When the gas-phase protolysis TaH2Cl3 + H2 → TaH3Cl2 + HCl is calculated with ωB97X-D3(BJ), the length of the reacting Ta–Cl bond in the first reactant is 2.28 angstrom, the BO_Mayer(Ta–Cl) of the reacting bond in reactant 1 is 1.21, the Ta Hirshfeld charge (first reactant) is 0.57 e, the r_H–H (reacting bond, reactant 2) is 0.76 angstrom and the Mayer bond order for the H-H bond of the second reactant that undergoes reaction is 1.00. We ran ωB97X-D3(BJ) on the prereaction complex for the insertion Ta(CH3)3Cl2(g) + GeH2(g) → Ta(GeH2Cl)(CH3)3Cl(g) (in the singlet electronic state) and found that its distance between the Ta and Cl atoms whose bond is broken in the reaction is 2.32 angstrom, its MBO of the Ta–Cl bond that breaks in the reaction is 1.14, its Ta-Ge bond distance (bond that forms during the reaction) is 2.76 angstrom, its Mayer bond order (MBO) of the Ta–Ge bond created during the reaction is 0.54, its Ge-Cl bond distance (bond that forms during the reaction) is 3.94 angstrom and its Mayer bond order (MBO) of the Ge–Cl bond created during the reaction is 0.00.